Simulation summary

- WReS4 (Cm, no. 8): PBE+D3(BJ) volume 17.2 Å³/atom
- Zr2Co2AsSb (R3m): DFT-PBEsol electron effective mass 1.99 m_e
- ordered Ge0.75Si0.25 (P-4m2, no. 115), uniaxial strain ε = +2% along [001]: GFN1-xTB (tight binding) (remark: without LO-TO splitting) highest zone-center phonon 314 cm-1
- h-BN (P63/mmc), +0.75% uniaxial strain along [0001]: rev-vdW-DF2 energy relative to the unstrained cell -0.006 meV/atom, uniaxial stress, positive in tension 0.258 GPa